First-principles data

Crystal  Symmetry  Method  Minimum distance from Cu to its nearest neighbors [Å]  Longest center-to-vertex distance in the Cu coordination polyhedron [Å]
monoclinic Cu2HgGeSe3Te  No. 8  DFT-r2SCAN  2.407  2.556
Ir2NiCu2Al5  Cm  DFT-r2SCAN  2.475  2.839